Compound & Space group & Case & Theory & Remark & Result & experimental value \\
\hline
MgCd3S4 & P-43m & Bi on S's site & the study of a defect (r2SCAN+rVV10, against HSE06's band edges) & - & defect's formation energy in mid-gap, under the growth that favours it 2.13 eV & - \\
Sr3Fe2TeO9 & No. 12 & - & HSE & - & computed least direct gap 3.97 eV & - \\
KCu7In8S16 & I-4 & - & r2SCANh & - & magnetic moment 0.0 μB/atom & - \\
CuGeAs2 & No. 122 & - & r2SCAN+rVV10 & - & magnetic moment 0.0 μB/atom & - \\
SrIn2O4 & Pnma & - & HSE & - & computed band gap 3.5 eV & band gap = 3.6 eV (tunnel structure) \\
Cd2Zn & No. 225 & - & r²SCAN & - & surface energy of the lowest termination of (001) 0.611 J/m²; work function of the lowest termination of (001) 4.04 eV & - \\
Ge2Te3 & No. 12 & - & r²SCAN & - & formation energy 0.0 eV/atom & - \\
1T-titanium disulphide & - & carbon interstitial (C_i) & a hydrogen-like model (on r2SCAN+rVV10's band mass) & a hydrogen-like estimate & defect's donor level, below the conduction-band bottom 0.00 eV; defect's deepest level, from the nearer band edge 0.04 eV & - \\